First-principles data

- Al PKA in the Si lattice: PBEsol Born-Oppenheimer dynamics displacement threshold 8.33 eV